- Ni₅PdTe₈ (F4̄3m): DFT-r2SCAN plasma frequency 3.55 eV, rms Fermi velocity 4.57 ×10⁵ m/s, resistivity times mean free path 20.2 ×10⁻¹⁶ Ω m², spin polarisation of current 13 %
- Ti₃SnO (Cmcm): DFT-r2SCAN unscreened plasma energy of free electrons 3.25 eV, least unscreened plasma energy over polarisations 2.51 eV, lowest plasmon 16.14 eV, plasmonic quality −ε1/ε2 at 633 nm 0.04, sunlight absorbed by an opaque piece 43 %, daylight through a 10 nm film 26 %